* Si(111) slab with I surface coverage of 5.2 atoms per square nanometre, built from the bare (2×2) surface with adatoms and rest atoms, removal of one surface atom as SiI(g), 1.53 nm² cell: r²SCAN+rVV10 (remark: not checked against measurements; a rebuilt layer, which a real surface needn't reach; an upper bound) removal energy (at the easiest site found, with any ligands taken from the surface) 3.88 eV
* Cl adsorbed on clean GaAs(110), coverage 3.0 nm⁻², removal of one surface atom as GaCl3(g), 1.35 nm² cell: r²SCAN+rVV10 (remark: not checked against measurements; a rebuilt layer, which a real surface needn't reach; an upper bound) removal energy (at the easiest site found, with any ligands taken from the surface) 4.52 eV
* 4H-SiC(000-1):H (1 ML H on the top C layer) after substitution of 9.2 H nm⁻² by Br, removal of one surface atom as SiBr4(g), 0.98 nm² cell: rev-vdW-DF2//r²SCAN+rVV10 (remark: not checked against measurements; a rebuilt layer, which a real surface needn't reach; an upper bound; its electronic state is in doubt; on the hexagonally stacked one of this polytype's two terraces) removal energy (at the easiest site found, with any ligands taken from the surface) 4.10 eV
* initially bare Ge(100), with buckled dimers (p(2×2)), after adsorbing 12.5 I per nm², removal of one surface atom as GeI2(g), 1.28 nm² cell: HSE06//r²SCAN+rVV10 (remark: not checked against measurements; a lower structure may exist; a rebuilt layer, which a real surface needn't reach; an upper bound) removal energy (at the easiest site found, with any ligands taken from the surface) 0.47 eV
* initially bare tetragonal SrTiO3(001), TiO2-ended, after adsorbing 2.5 HCl per nm², removal of one surface atom as H2O(g), 1.21 nm² cell: HSE06//r²SCAN+rVV10 (remark: not checked against measurements; an upper bound) removal energy (at the easiest site found, with any ligands taken from the surface) 1.30 eV